Simulation summary

formula & space group & theory & result \\
\hline
Mg4TeSe2S(100) & P-4m2 & r2SCAN & surface energy γ 0.5 J/m2 \\
Y5AlSe4 & I4/m & r2SCAN & mass per unit volume 5.28 g/cm3; formation energy with respect to competing phases 3 meV/atom; E_coh per atom 5.15 eV/atom; density of states at the Fermi level 0.31 per eV per atom \\
Ca5Re2N6 & C2/c & r2SCAN & calculated bandgap energy 0.6 eV \\
MgCr3VS8 & R3m & HSE06 & calculated bandgap energy 0.8 eV \\